First-principles data

ωB97M-V//ωB97X-D3(BJ) predicts that gaseous MgCp(iPr) (name: (cyclopentadienyl)(isopropyl)magnesium) (remark: the ion is at best metastable) has a Mg 3s contribution to the orbital occupied by the extra electron at the optimized anion geometry of 43 %, a C 2p contribution to the orbital occupied by the extra electron at the optimized anion geometry of 9 %, a C 2s contribution to the orbital occupied by the extra electron at the optimized anion geometry of 5 %, a fraction of the relaxed anion's excess-electron orbital outside the occupied free-atom shells of 42 % and a r_rms (added-electron orbital, anion at its optimized geometry) of 3.2 Å.